First-principles data

According to PBEsol, a neutral Ti vacancy in TiRuO3 (R-3) (40-atom cell, from the pure elements) has a formation enthalpy of 4.74 eV.
According to r2SCAN, a neutral vacancy on the nickel sublattice in YPt3Ni2 (#191) (36 atoms per supercell, pure elements as reference) has a formation enthalpy of 0.72 eV.
According to PBEsol, a neutral ytterbium-on-nickel antisite in C15 YbNi2 (in the ytterbium-rich limit, using a cell of 24 atoms) (remark: doubtful) has a formation enthalpy of 1.54 eV.
At the r2SCAN level, a neutral phosphorus-on-gallium antisite (site 2 of 6) in Ga3PAs2 (#156) (36 atoms per supercell, pure elements as reference) (remark: doubtful) shows a formation enthalpy of 3.00 eV.
According to r2SCAN, a neutral vacancy on the lithium sublattice in LiNb2O4 (#58) (28 atoms per supercell, pure elements as reference) (remark: doubtful: it includes the strain energy of another functional's geometry) has a formation enthalpy of 3.55 eV.
At the r2SCAN level, a neutral vacancy on the phosphorus sublattice in CaCo4P2 (#136) (28 atoms per supercell, pure elements as reference) (remark: doubtful: the cells may be in different spin or electronic states, so their differences needn't come from the stated change) shows a formation enthalpy of 2.89 eV.
At the LDA level, a neutral antimony interstitial in RbSbTe2 (#160) (28 atoms per supercell, pure elements as reference) (remark: doubtful: it includes the strain energy of another functional's geometry) shows a formation enthalpy of 1.95 eV.
At the rVV10 level, a neutral selenium interstitial in ordered Sb2S0.5Se0.5Te2 (#160) (40 atoms per supercell, pure elements as reference) shows a formation enthalpy of 2.06 eV.
At the PBEsol level, a neutral Se interstitial in NaAuPbSe2 (P-1) (30-atom cell, from the pure elements) shows a formation enthalpy of 0.83 eV.
At the HSE06 level, a neutral vacancy on the germanium sublattice (next to 6 Ni and 3 Ti) in TiNiGe (#157) (27 atoms per supercell, pure elements as reference) (remark: doubtful: it includes the strain energy of another functional's geometry) shows a formation enthalpy of 2.71 eV.
According to r2SCAN, a neutral vacancy on the tungsten sublattice in Zr3WN6 (#36) (40 atoms per supercell, pure elements as reference) (remark: doubtful: it includes the strain energy of another functional's geometry) has a formation enthalpy of 4.75 eV.
According to r2SCAN+SOC, a neutral vacancy on the tellurium sublattice (site 1 of 6) in Cd5HgTe6 (#1) (24 atoms per supercell, pure elements as reference) (remark: doubtful: it includes the strain energy of another functional's geometry) has a formation enthalpy of 2.82 eV.
At the r2SCAN+D3(BJ) level, a neutral vacancy on the aluminum sublattice (site 3 of 3) in Sr2Zn3InAl4 (#115) (30 atoms per supercell, pure elements as reference) shows a formation enthalpy of 0.79 eV.
According to PET-OMat-S (machine-learned potential), a neutral Nb-on-Al antisite (next to 6 Al and 6 Nb) in TiNbAlN (P-6m2) (32-atom cell, from the pure elements) has a formation enthalpy of 1.09 eV.
At the HSE06 level, a neutral chlorine-on-nitrogen antisite in Li6NCl3 (#164) (40 atoms per supercell, pure elements as reference) (remark: doubtful: it includes the strain energy of another functional's geometry) shows a formation enthalpy of 2.38 eV.
According to PBEsol, a neutral vacancy on the sulfur sublattice (5-fold site) in K2CaSn2S4 (#12) (27 atoms per supercell, pure elements as reference) has a formation enthalpy of 2.59 eV.
According to optB88-vdW, a neutral palladium-on-tellurium antisite (site 3 of 3) in PdTa2Te6 (#12) (27 atoms per supercell, pure elements as reference) (remark: doubtful: it includes the strain energy of another functional's geometry) has a formation enthalpy of 0.94 eV.
According to PBEsol, a neutral vacancy on the platinum sublattice in Pt2NiGe4 (#166) (28 atoms per supercell, pure elements as reference) has a formation enthalpy of 1.70 eV.
According to r2SCAN, a neutral C interstitial in Ti4CrCN4 (R3m) (40-atom cell, from the pure elements) has a formation enthalpy of 5.59 eV.
At the PBEsol level, a neutral Cs vacancy in Cs3AuO (P63/mmc) (30-atom cell, from the pure elements) shows a formation enthalpy of 2.29 eV.
According to LDA, a neutral vacancy on the aluminum sublattice in Mg5PdAl (#123) (56 atoms per supercell, pure elements as reference) (remark: doubtful: it includes the strain energy of another functional's geometry) has a formation enthalpy of 0.84 eV.
According to SG4, a neutral La vacancy in SrLa2Rh9 (R-3m) (36-atom cell, from the pure elements) (remark: doubtful: it includes the strain energy of another functional's geometry) has a formation enthalpy of 4.99 eV.
According to PBEsol, a neutral vacancy on the sulfur sublattice (next to 3 Ge) in SnGe6S3Te4 (#8) (28 atoms per supercell, pure elements as reference) has a formation enthalpy of 1.67 eV.
At the HSE06 level, a neutral carbon interstitial in MgAg2Sn (#123) (32 atoms per supercell, pure elements as reference) (remark: doubtful: it includes the strain energy of another functional's geometry) shows a formation enthalpy of 3.99 eV.